First-principles data

At the r2SCAN+U level, hexagonal LiTaO2 (space group P6_3/mmc, no. 194) shows a cell volume per atom of 9.5 A^3/atom. According to r2SCAN+rVV10, Ga3AsTe3 (space group Cm) has a cell volume per atom of 28.3 A^3/atom. According to r2SCAN+rVV10, without spin-orbit coupling, averaged at 300 K, over all directions, monoclinic Sr2FeTaO6 (space group C2/m, no. 12) has a ⟨mh*⟩ of 2.29 m_0. At the r2SCAN level, the (210) surface of orthorhombic TiP2 (titanium diphosphide) (space group Pnma, no. 62) (remark: on (210), nearest to P) shows a ΔE‡_diss(N2*, r²SCAN) of 2.57 eV, a dissociative adsorption barrier of gas-phase N2 (r2SCAN) of 1.95 eV, an energy of dissociatively adsorbed N2 with adjacent fragments, using the r²SCAN functional of 1.02 eV and a r2SCAN TS energy for N2 dissociation relative to the gas-phase molecule and clean surface of 1.954 eV. According to r2SCAN, hexagonal Zr2ZnN (space group P6_3/mmc, no. 194) has a ΔHf of -1.06 eV/atom. At the r2SCAN level, monoclinic Mo5C2 (space group C2/c, no. 15) shows a mass per unit volume of 9.23 g/cm³, a decomposition energy (negative if stable) of 51 meV/atom, an atomisation energy per atom of 6.26 eV/atom and a DOS(EF) of 0.60 per eV per atom. According to r2SCAN, the (111) surface of hexagonal Co2P (dicobalt phosphide) (space group P-6, no. 174) has a surface formation energy of 1.68 J/m2. At the the study of doping limits (r2SCAN, against HSE06's band edges) level, monoclinic KNd2NbO6 (space group C2/m, no. 12) shows a depth of the n-type pinning level below the bottom of the conduction band of 0.36 eV and a lowest Fermi level attainable by p-type doping, referenced to the VBM of 1.36 eV. According to r2SCAN, CrCuAl (space group P4/nmm) has a mass per unit volume of 6.18 g/cm³, a decomposition energy (negative if stable) of 59 meV/atom, an atomisation energy per atom of 3.80 eV/atom and a DOS(EF) of 0.49 per eV per atom. According to r2SCAN, monoclinic BaInF5 (space group P2_1/c, no. 14) has a theoretical band gap of 5.84 eV. According to r2SCAN+rVV10, the monoclinic Bi3InSn2Se8(20-1) surface (space group C2/m, no. 12) has an E_vac − E_VBM of 4.72 eV. According to r2SCAN, orthorhombic Ba2WO5 (space group Pnma, no. 62) has a cell volume per atom of 15.3 A^3/atom.